Simulation summary

| Crystal | Space group | Case | Functional | Result |
|---|---|---|---|---|
| LaNd2SnO | P4/mmm | -2% biaxial strain in the (001) plane | PBEsol | volume 22.9 Å³ per atom |
| RuAgF6 | P-31c | at 20 GPa | r²SCAN | net moment 0.38 μB per atom |